First-principles data

- rhombohedral ordered Cs₀.₅Na₀.₅SnSb in R3̄m: r2SCAN+rVV10 magnetic moment per atom 0.00 Bohr magnetons per atom
- monoclinic Nd₂O₂(SO₄) in C2/c: r2SCAN+rVV10 (remark: 4f moments left out) magnetic moment per atom 0.00 Bohr magnetons per atom
- cubic GaSn₇ in P4̄3m: DFT (r2SCAN) magnetic moment per atom 0.00 Bohr magnetons per atom
- GeSi8C9 in I-4m2: hybrid DFT (HSE06) magnetic moment per atom 0.00 Bohr magnetons per atom
- rhombohedral Sc₃Zr₂Mo₄C₉ in R3̄m: DFT (r2SCAN) magnetic moment per atom 0.00 Bohr magnetons per atom
- tetragonal Ga₄BiSb₃ in I4̄2m: DFT (r2SCAN) magnetic moment per atom 0.00 Bohr magnetons per atom
- thiospinel MnSc₂S₄: DFT (r2SCAN) magnetic moment per atom 0.00 Bohr magnetons per atom
- Na2Mg2Al(PO4)3 in Ibca: DFT (r2SCAN) magnetic moment per atom 0.00 Bohr magnetons per atom
- tetragonal MgCd₂Sb₆ in I4₁22: r2SCAN+rVV10 magnetic moment per atom 0.00 Bohr magnetons per atom
- cubic hafnium oxysulfide (HfOS) in P2₁3: r2SCAN+rVV10 magnetic moment per atom 0.00 Bohr magnetons per atom
- hexagonal Hf₂TaN₃ in P6₃/mmc: DFT (r2SCAN) magnetic moment per atom 0.00 Bohr magnetons per atom
- rhombohedral ordered Sc₀.₂Al₀.₈N in R3m: hybrid DFT (HSE06) magnetic moment per atom 0.00 Bohr magnetons per atom
- K3IrB in P4/nmm: DFT (r2SCAN) magnetic moment per atom 0.00 Bohr magnetons per atom
- TiV2O7 in P1: r2SCAN+U magnetic moment per atom 0.00 Bohr magnetons per atom
- Cu2Si2As3P in Cmm2: DFT (r2SCAN) magnetic moment per atom 0.00 Bohr magnetons per atom
- orthorhombic Sr₂AgSc₂Ge₂VO₁₂ in Ibca: DFT (r2SCAN) magnetic moment per atom 0.00 Bohr magnetons per atom